When gaseous Rh(GeH2Cl)Cl2 is calculated with r2SCAN-D4//ωB97X-D3(BJ), the energy of the singlet state with respect to the triplet state is 17.5 kJ/mol.

When gaseous MoH2Cl2 is calculated with r2SCAN-D4//ωB97X-D3(BJ) (remark: the singlet is spin-contaminated, so the true gap may be twice this), the energy of the singlet state with respect to the triplet state is 39.8 kJ/mol.

We ran ωB97M-V//ωB97X-D3(BJ) on gaseous Rh((CH3)3CNH)Cl2 (remark: a ground state's spin is unsure) and found that its energy of the singlet state with respect to the triplet state is 1.8 kJ/mol.